Q: What does LC-ωPBE-D3(BJ)/SMD//B3LYP-D4 give for aqueous Si–N cleavage of the Si(NH2)2(OH)-NH2 cluster model of SiN_x with water as the reactant and H3PO4 as the promoter (3 further explicit waters, etchant at 1 mol/L, associative path) (remark: this method missed its lab check; in ωB97M-V/SMD it lies below a neighboring minimum, so is no barrier from that side)?
A: The Gibbs free energy of TS2 (2 H transfers) relative to the separated reactants at 25 °C is -21.7 kJ/mol.

Q: What does ωB97M-V/C-PCM//B3LYP-D4 give for the aqueous wet-etch step in which HF breaks the Si-Br bond of Si(SiH3)3-Br (a cluster model for silicon previously etched with a halogen) (1 further explicit water, etchant at 1 mol/L, associative path) (remark: this method missed its lab check; no saddle was found, so a constrained structure stands in for it)?
A: The ΔG(isolated reactants → transition state 2) for cleavage of the Si–Br bond at 25 °C is 88.8 kJ/mol.

Q: What does ωB97M-V/SMD//B3LYP-D4 give for the oxidative attack of CH3C(O)OOH on the Ge–H bond of the SiGe model cluster GeH(SiH3)F-H in aqueous solution (3 further explicit waters, etchant at 1 mol/L, multistep oxidation) (remark: this method missed its lab check; probably too high, as this functional overestimates saddles with a long O-O bond)?
A: The Gibbs energy of the second transition state relative to the separated reactants (Ge-O forms, H-O forms, Ge-H breaks and O-O breaks, 25 °C) is 130.1 kJ/mol.

Task: estimate the LC-ωPBE-D3(BJ)/SMD//B3LYP-D4 result for the aqueous GeCl3-OGeH3 + HF + H3O⁺ reaction (Ge–O cleavage, GeO2 cluster model) (3 further explicit waters, etchant at 1 mol/L, its parts already together, associative path) (remark: this method missed its lab check; in ωB97M-V/SMD it lies below a neighboring minimum, so is no barrier from that side).
Answer: ΔG(separated reactants → TS2) at 25 °C (H transfer) 39.9 kJ/mol

Q: What does ωB97M-V/C-PCM//B3LYP-D4 give for the aqueous cleavage of the Si-N bond of Si(NH2)2(OH)-NHSiH3 (a cluster model of silicon nitride) by water (helped by acetic acid) (3 further explicit waters, etchant at 1 mol/L, associative path) (remark: this method missed its lab check; in ωB97M-V/SMD it lies below a neighboring minimum, so is no barrier from that side)?
A: The ΔG(separated reactants → TS2) at 25 °C (H transfer) is 20.8 kJ/mol and the ΔG (separated reactants → TS5, H transfer, T = 25 °C) is -6.6 kJ/mol.

Q: What does r²SCAN-D4/SMD//B3LYP-D4 give for the aqueous cleavage of the Si-N bond of Si(OH)3-NH2 (a cluster model of silicon nitride) by NH2OH (by its O) (3 further explicit waters, etchant at 1 mol/L, associative path) (remark: this method missed its lab check; in ωB97M-V/SMD it lies below a neighboring minimum, so is no barrier from that side)?
A: The ΔG(separated reactants → TS2) at 25 °C (H transfer) is 5.8 kJ/mol.

Task: estimate the ωB97M-V/SMD//B3LYP-D4 result for the aqueous-phase oxidation of Ga(OH)2(H2O)-SbH2 (a model cluster for GaSb) with H2O2 at the Ga-Sb bond (3 further explicit waters, etchant at 1 mol/L, multistep oxidation) (remark: this method missed its lab check; probably too high, as this functional overestimates saddles with a long O-O bond; includes the metal's uptake of water; the metal may hold too few waters).
Answer: Gibbs energy of the second transition state relative to the separated reactants (Ga-O forms, Sb-O forms, Ga-Sb breaks and O-O breaks, 25 °C) 108.6 kJ/mol

Task: estimate the ωB97M-V/C-PCM//B3LYP-D4 result for HF2⁻-mediated Si–N bond breaking in the Si(NH2)3-NHSi(NH2)3 cluster model of silicon nitride in water (3 further explicit waters, etchant at 1 mol/L, associative path) (remark: this method missed its lab check; in ωB97M-V/SMD it lies below a neighboring minimum, so is no barrier from that side).
Answer: ΔG(separated reactants → TS2) at 25 °C (H transfer) 41.4 kJ/mol

Task: estimate the LC-ωPBE-D3(BJ)/SMD//B3LYP-D4 result for the aqueous cleavage of the Si-O bond of Si(OH)3-OH by HF (2 further explicit waters, etchant at 1 mol/L, associative path) (remark: this method missed its lab check; in ωB97M-V/SMD it lies below a neighboring minimum, so is no barrier from that side).
Answer: Gibbs free energy of TS2 (2 H transfers) relative to the separated reactants at 25 °C 53.1 kJ/mol

Task: estimate the ωB97M-V/C-PCM//B3LYP-D4 result for the aqueous cleavage of the Ge-Si bond of GeH2(OH)-SiH3 (a cluster model of SiGe) by water (3 further explicit waters, in pure water, direct path with no adduct) (remark: this method missed its lab check; in ωB97M-V/SMD it lies below a neighboring minimum, so is no barrier from that side).
Answer: Gibbs free energy of TS2 (2 H transfers) relative to the separated reactants at 25 °C 157.8 kJ/mol

Q: What does LC-ωPBE-D3(BJ)/SMD//B3LYP-D4 give for the aqueous cleavage of the Si-N bond of Si(NH2)2F-NHSiH3 (a cluster model of silicon nitride) by HO2⁻ (keeping its O-O bond) (3 further explicit waters, etchant at 1 mol/L, associative path) (remark: this method missed its lab check; in ωB97M-V/SMD it lies below a neighboring minimum, so is no barrier from that side)?
A: The ΔG(separated reactants → TS2) at 25 °C (H transfer) is 23.8 kJ/mol.

Q: What does ωB97M-V/SMD//B3LYP-D4 give for the aqueous oxidation of the Ge-Si bond of Ge(SiH3)(OH)2-SiH3 (a cluster model of SiGe) by H2O2 (6 further explicit waters, etchant at 1 mol/L, multistep oxidation) (remark: this method missed its lab check; no saddle was found, so a constrained structure stands in for it)?
A: The ΔG(isolated reactants → transition state 2) for cleavage of the Ge–Si bond at 25 °C is 44.9 kJ/mol.

Q: What does ωB97M-V/C-PCM//B3LYP-D4 give for Ge-Si bond breaking by OH⁻(aq) in SiGe modeled as a GeHF2-SiH3 cluster (3 further explicit waters, etchant at 1 mol/L, associative path) (remark: this method missed its lab check; no saddle was found, so a constrained structure stands in for it)?
A: The ΔG(isolated reactants → transition state 2) for cleavage of the Ge–Si bond at 25 °C is 74.5 kJ/mol.

Q: What does LC-ωPBE-D3(BJ)/SMD//B3LYP-D4 give for HF-induced Ge–N bond rupture in the oxidized germanium nitride surface model Ge(OH)3-NH2 under aqueous conditions (3 further explicit waters, etchant at 1 mol/L, associative path) (remark: this method missed its lab check; a structure keeps a stray imaginary mode)?
A: The ΔG(isolated reactants → transition state 2) for cleavage of the Ge–N bond at 25 °C is -0.8 kJ/mol.

Q: What does ωB97M-V/SMD//B3LYP-D4 give for the aqueous hydrolysis of the Si-O bond of Si(NHSiH3)2(OH)-OSiH3 (SiON cluster model) assisted by H3PO4 (3 further explicit waters, etchant at 1 mol/L, associative path) (remark: this method missed its lab check; in ωB97M-V/SMD it lies below a neighboring minimum, so is no barrier from that side)?
A: The ΔG(separated reactants → TS2) at 25 °C (H transfer) is 33.3 kJ/mol and the Gibbs free energy of TS3 (H transfer) relative to the separated reactants at 25 °C is 52.5 kJ/mol.

Task: estimate the ωB97M-V/C-PCM//B3LYP-D4 result for OH⁻-mediated Si–N bond breaking in the Si(NH2)2F-NHSiH3 cluster model of silicon nitride in water (1 further explicit water, etchant at 1 mol/L, associative path) (remark: this method missed its lab check; in ωB97M-V/SMD it lies below a neighboring minimum, so is no barrier from that side; with so few waters the separated reactants lie too high, so the etchant seems too reactive).
Answer: ΔG(separated reactants → TS2) at 25 °C (H transfer) 5.1 kJ/mol and TS3 free energy vs. free reactants (H transfer with Si-N bond rupture, 25 °C) 7.6 kJ/mol

Task: estimate the ωB97M-V/C-PCM//B3LYP-D4 result for the aqueous cleavage of the Ge-S bond of GeH2(OH)-SGeH3 (a cluster model of GeS2) by water (3 further explicit waters, in pure water, associative path) (remark: this method missed its lab check; no saddle was found, so a constrained structure stands in for it).
Answer: ΔG(isolated reactants → transition state 2) for cleavage of the Ge–S bond at 25 °C 98.8 kJ/mol

Q: What does ωB97M-V/C-PCM//B3LYP-D4 give for the aqueous cleavage of the Ge-H bond of Ge(SiH3)F2-H (a cluster model of SiGe) by HF2⁻ (3 further explicit waters, etchant at 1 mol/L, associative path) (remark: this method missed its lab check; in ωB97M-V/SMD it lies below a neighboring minimum, so is no barrier from that side)?
A: The relative free energy ΔG of transition state 2 (Ge–F bond making accompanied by 2 H transfers) at 25 °C with the separated reactants taken as zero is 57.4 kJ/mol.

Q: What does LC-ωPBE-D3(BJ)/SMD//B3LYP-D4 give for the aqueous cleavage of the Al-O bond of Al(OH)2(H2O)-OSi(OH)3 (a cluster model of a silicate of Al) by H2PO4⁻ (3 further explicit waters, etchant at 1 mol/L, a path on which the metal first binds the new group) (remark: this method missed its lab check; in ωB97M-V/SMD it lies below a neighboring minimum, so is no barrier from that side; includes the metal's uptake of water; the metal may hold too few waters; forms with a further bridge, which can be much lower, were left out)?
A: The ΔG(separated reactants → TS2) at 25 °C (H transfer) is -31.0 kJ/mol.

Q: What does r²SCAN-D4/SMD//B3LYP-D4 give for H3PO4-induced Zr–N bond rupture in the oxidized zirconium nitride surface model Zr(OH)3-NHZr(OH)3 under aqueous conditions (3 further explicit waters, etchant at 1 mol/L, a path on which the metal first binds the new group) (remark: this method missed its lab check; no saddle was found, so a constrained structure stands in for it; includes the metal's uptake of water; the metal may hold too few waters; forms with a further bridge, which can be much lower, were left out)?
A: The ΔG(isolated reactants → transition state 2) for cleavage of the Zr–N bond at 25 °C is -127.1 kJ/mol.

Q: What does ωB97M-V/SMD//B3LYP-D4 give for the aqueous cleavage of the Si-N bond of Si(NH2)3-NHSiH3 (a cluster model of silicon nitride) by HF (3 further explicit waters, etchant at 1 mol/L, associative path) (remark: this method missed its lab check; in ωB97M-V/SMD it lies below a neighboring minimum, so is no barrier from that side)?
A: The ΔG(separated reactants → TS2) at 25 °C (H transfer) is 4.6 kJ/mol and the ΔG_TS4 relative to the sum of the isolated reactants (Si-N scission, T = 25 °C) is -8.0 kJ/mol.

Q: What does ωB97M-V/C-PCM//B3LYP-D4 give for the aqueous cleavage of the Si-Si bond of SiH2(OH)-SiH2PH2 (a cluster model of phosphorus-doped silicon) by OH⁻ (3 further explicit waters, etchant at 1 mol/L, associative path) (remark: this method missed its lab check; in ωB97M-V/SMD it lies below a neighboring minimum, so is no barrier from that side)?
A: The ΔG‡ of TS2 (Si–Si scission, 25 °C) measured from the separated reactants is 0.9 kJ/mol.

Task: estimate the ωB97M-V/C-PCM//B3LYP-D4 result for the aqueous cleavage of the Ga-O bond of Ga(OH)2(H2O)-OSn(OH)3 (a cluster model of an oxide of In, Ga, Zn or Sn, such as IGZO or ITO) by HCl (3 further explicit waters, etchant at 1 mol/L, its parts already together, a path on which the metal first binds the new group) (remark: this method missed its lab check; the vibrations don't confirm a saddle; includes the metal's uptake of water; the metal may hold too few waters; forms with a further bridge, which can be much lower, were left out).
Answer: ΔG(isolated reactants → transition state 2) for cleavage of the Ga–O bond at 25 °C -97.8 kJ/mol

Task: estimate the ωB97M-V/C-PCM//B3LYP-D4 result for the aqueous cleavage of the Ga-P bond of Ga(OH)2(H2O)-PH2 (a cluster model of GaP) by acid hydrolysis with H3O⁺ (4 further explicit waters, etchant at 1 mol/L, hydrolysis) (remark: this method missed its lab check; in ωB97M-V/SMD it lies below a neighboring minimum, so is no barrier from that side; includes the metal's uptake of water; the metal may hold too few waters).
Answer: ΔG(isolated reactants → transition state 2) for cleavage of the Ga–P bond at 25 °C -20.1 kJ/mol